| formula | space group | theory | result |
|---|---|---|---|
| MgSiO2(TeO3) | C2/c, no. 15 | r2SCAN+rVV10 | V/N 13 Å³/atom |
| Ga2RuO6 | P321, no. 150 | r2SCAN | maximum atomic magnetic moment μ_max 1.16 Bohr magnetons; magnetisation μ0M 0.26 T; modulus of the electron spin polarization P(EF) 100 %; ferromagnetic stabilization energy relative to the lowest competing magnetic order 27 meV per magnetic atom |
| AgRuTaO5 | P2_1/c, no. 14 | r2SCAN | E_f -1.8 eV atom⁻¹ |
| CuHfO3 | P-1, no. 2 | r2SCAN | V/N 11 Å³/atom |